Simulation summary

Ru3Pt2Ag (Cm, #8)
functional: PET-OMAD-S (machine-learned potential)
formation energy: 0.2 eV/atom

Pt2AgNiSi4 (Pm, #6)
functional: SCAN
average DOS within approximately ±0.2 eV of the Fermi level: 0.314 states/eV per atom